Computed values

Compound & Method & Remark & Result \\
\hline
KN$_{3}$(100)/SrZn$_{2}$P$_{2}$(0001) & r2SCAN+rVV10 with HSE06 band edges & - & VBO (KN$_{3}$ − SrZn$_{2}$P$_{2}$) -2.66 eV; CBO (KN$_{3}$ − SrZn$_{2}$P$_{2}$) 1.41 eV \\
rhombohedral CuAlO$_{2}$(01$\bar{1}$2)/PbZrO$_{3}$(001) interface & r2SCAN+rVV10 & - & ideal work of separation 1.88 J/m²; shortest interatomic distance across the interface 1.92 angstrom; dipole potential step across the interface 1.48 eV \\
ScSn$_{2}$ on a SiGe(110) substrate & DFT (r2SCAN) & - & interfacial energy 0.45 J/m² \\
LiAlO$_{2}$(100) covered by Co(0001) & r2SCAN+rVV10 & this method failed a lab check: a work of adhesion's change between two substrates & contact angle (CA) 143 deg \\
P-3m1 Ta2C(0001) on Fm-3m SrF2(111) & r2SCAN+rVV10 & - & shortest interatomic distance across the interface 2.01 angstrom; dipole potential step across the interface 1.87 eV \\
PdSe$_{2}$(001)/Ag$_{3}$PO$_{4}$(100) interface & r2SCAN+rVV10 & - & ideal work of separation 0.70 J/m²; shortest interatomic distance across the interface 2.63 angstrom; dipole potential step across the interface -0.66 eV \\
MoSi$_{2}$ on an In$_{2}$AsP(001) substrate & DFT (r2SCAN) & - & interfacial energy 1.56 J/m² \\
a-SiO$_{2}$/largely crystalline HfO$_{2}$ stack with a dipole layer of 50% Gd/50% Tm oxide & r2SCAN with HSE06's opening & a learned potential made the glass; 4f levels left out & theoretical slab E$_{g}$ 4.867 eV \\
Ir on a Cd$_{2}$SeTe(001) substrate & DFT (r2SCAN) & - & interfacial energy 1.42 J/m² \\
Sb$_{2}$Te$_{2}$Se(0001)/GaSb(111)A interface & r2SCAN+rVV10 & - & ideal work of separation 0.48 J/m²; shortest interatomic distance across the interface 2.88 angstrom; dipole potential step across the interface 0.26 eV \\
Ir(100)/CdP$_{2}$(100) interface & r2SCAN+rVV10 & this method failed a lab check: work of separation & ideal work of separation 2.73 J/m² \\
Al3Mo on amorphous ZrO2 & DFT (r2SCAN) & a learned potential made the glass & separated-electrode WF 4.158 eV; unrelaxed W$_{sep}$ 2.056 J/m² \\
Pnma NiSi(001) on Fd-3m C(100) & r2SCAN+rVV10 & - & shortest interatomic distance across the interface 1.90 angstrom; dipole potential step across the interface -1.30 eV \\
CdZnTe$_{2}$(001) [zincblende (100)]/RuAs$_{2}$(101) interface & r2SCAN+rVV10 & - & ideal work of separation 1.13 J/m²; shortest interatomic distance across the interface 2.37 angstrom; dipole potential step across the interface -0.45 eV \\
Sr-terminated SrHfO$_{3}$(101) covered by Pt(001) & r2SCAN+rVV10 & - & interfacial separation 2.41 angstrom \\
Y$_{2}$BiO$_{2}$(101)/Y$_{2}$O$_{3}$(110) interface & r2SCAN+rVV10 with HSE06 band edges & this method failed a lab check: a barrier's change between two metals on one substrate & Schottky barrier to the conduction band 1.94 eV; Schottky barrier to the valence band 3.73 eV \\